Pt<sub>4</sub>Sc<sub>5</sub>Zn (110) surface (#123), d<sub>slab</sub> = 9.4 Å | PET-OMat-S (machine-learned potential) | surface energy per unit area: 1.16 J/m^2
BaO<sub>2</sub>Zn (110) surface (#33), d<sub>slab</sub> = 9.6 Å | r2SCAN meta-GGA | surface energy per unit area: 0.69 J/m^2